{"formula": "Ba2Sr2As2O", "sg": "I4/mmm", "xc": "PBEsol", "remark": "without LO-TO splitting", "highest-frequency Γ mode without LO–TO splitting [1/cm]": 317}
{"formula": "Sn5Ge4Pb3", "sg": "Cm", "xc": "r2SCAN", "remark": "without LO-TO splitting", "highest-frequency Γ mode without LO–TO splitting [1/cm]": 225}
{"formula": "CaMnF6 (calcium manganese fluoride)", "sg": "R-3", "case": "-4.5% strain applied along the [0001] axis", "xc": "PBEsol", "remark": "without LO-TO splitting", "highest-frequency Γ mode without LO–TO splitting [1/cm]": 632}
{"formula": "HfWSe2Te2", "sg": "P3m1", "case": "on the lattice of VWSe2Te2", "xc": "r2SCAN+rVV10", "remark": "without LO-TO splitting", "highest-frequency Γ mode without LO–TO splitting [1/cm]": 279}
{"formula": "TaCo2P2 (tantalum cobalt phosphide)", "sg": "P-3m1", "xc": "PBEsol", "remark": "without LO-TO splitting", "highest-frequency Γ mode without LO–TO splitting [1/cm]": 448}
{"formula": "VS2IBr", "sg": "P-1", "xc": "MACE-MPA-0+D3(BJ) (machine-learned potential)", "remark": "doubtful: it relaxed to a cell whose proportions differ from the given one's by over 8%; without LO-TO splitting", "highest-frequency Γ mode without LO–TO splitting [1/cm]": 563}
{"formula": "ordered InP0.75Sb0.25", "sg": "Pmm2", "xc": "PET-MAD-S 1.6 (machine-learned potential)", "remark": "without LO-TO splitting", "highest-frequency Γ mode without LO–TO splitting [1/cm]": 318}
{"formula": "V3CuN (vanadium copper nitride)", "sg": "Pm-3m", "case": "at the lattice parameters of Co3CuN", "xc": "HSE06", "remark": "without LO-TO splitting", "highest-frequency Γ mode without LO–TO splitting [1/cm]": 893}